Formula; Symmetry; System; Functional; Remark; Result
monoclinic HfO2; P21/c; Nb on Hf's site next to Y on Hf's site, charge -1, spin 1/2, about C1 symmetry; DD-PBE0 on HSE06 geometries; -; "N↑ − N↓ summed over all Hf atoms 0.04 electrons; N↑ − N↓ summed over all Nb atoms 0.76 electrons; N↑ − N↓ summed over all O atoms 0.20 electrons; N↑ − N↓ summed over all Y atoms 0.00 electrons"
amorphous In-Zn mixed oxide with a molar In-to-Zn ratio of 1:3; -; O atom (bonded to 4 Zn at 2.00 to 2.15 Å), sample 7, generated by quenching, no defect introduced; LAK on r2SCAN geometries; "such values missed their lab check; a learned potential made the glass"; C_Q(¹⁷O) -1.79 MHz
quartz (SiO2); No. 154; nearest-neighbor S(O)–Zr(Si) pair, charge +1, spin 1/2, about C1 symmetry, nucleus: O with 2 Si at 1.60 to 1.62 Å, 3.05 Å from the atom with the most spin, the lower in isotropic coupling's size of 2 such; r2SCAN on HSE06 geometries; -; "electric quadrupole interaction constant eQV_zz/h of O-17 -4.78 MHz; net spin within the atom's Voronoi cell 0.015 electrons"
S_Co defect 0.2 Å beneath the Al/Co-terminated (110) surface of CoAl; -; relaxed S position: off-site; rev-vdW-DF2; -; "vertical position of S above the clean surface's outermost atoms 1.34 Å; off-site relaxation distance of sulfur 2.06 Å; minimum S–Co interatomic distance 2.19 Å; minimum S–Al interatomic distance 2.40 Å; Bader effective charge of S -1.14 e; max. host atom displacement 0.13 Å"